Computed values

With MACE-MPA-0 (machine-learned potential), we obtain for Nb₃Mo₂VC₂N₄ [Cm, No. 8] a volume per atom of 11 Å³ per atom. Calculations on CsLiGeF₆ [P312, No. 149] with PBEsol+D3 yield a volume per atom of 16 Å³ per atom. Calculations on Ni₃AuSe (nickel gold selenide) [Pm-3m, No. 221] with SOGGA yield a volume per atom of 15 Å³ per atom. With GAM, we obtain for vanadium digermanide [P6₂22, No. 180] (+3.6% biaxial strain in the (11-20) plane) a volume per atom of 15 Å³ per atom. Calculations on CeAu₄ZnGa intermetallic [P4/nmm, No. 129] with DFT-PBEsol yield a volume per atom of 18 Å³ per atom. Calculations on TaNb5C6 [R32] with PET-OMat-S (machine-learned potential) yield a volume per atom of 13 Å³ per atom. Calculations on Mo₅Ru₃Ni₂ intermetallic [Cm, No. 8] (at 7.5 GPa) with DFT-HSE06 yield a volume per atom of 13 Å³ per atom. Calculations on Sb2Te3 [R-3m] with rev-vdW-DF2 yield a volume per atom of 32 Å³ per atom. Calculations on CaCu2SiSe3Te [Amm2] (Cm order with 41% unlike pairs) with DFT-PBEsol yield a volume per atom of 24 Å³ per atom. Calculations on In₇P₂As₄Sb [R3m, No. 160] with DFT-r2SCAN yield a volume per atom of 29 Å³ per atom. Calculations on Ta₂VWN₄ (tantalum vanadium tungsten nitride) [P3m1, No. 156] (-1.2% biaxial strain in the (0001) plane) with PET-OMat-S (machine-learned potential) yield a volume per atom of 10 Å³ per atom. Calculations on CsMoSO₆ [P312, No. 149] with DFT-r2SCAN yield a volume per atom of 16 Å³ per atom. With DFT-HSE06, we obtain for Mg₂InSbO₆ [R3, No. 146] (+2% uniaxial strain along [0001]) a volume per atom of 11 Å³ per atom. Calculations on ordered CsBa₀.₅Sr₀.₅TeF [P4mm, No. 99] (at 4.5 GPa) with DFT-r2SCAN yield a volume per atom of 29 Å³ per atom. Calculations on ordered Sr₀.₅Ca₀.₅Mg₂Al₂N₄ [P1, No. 1] (+0.75% biaxial strain in the (001) plane) with DFT-HSE06 yield a volume per atom of 12 Å³ per atom. With DFT-PBEsol, we obtain for Fr3YLu2S6 [C2/m] (at 1 GPa) a volume per atom of 27 Å³ per atom.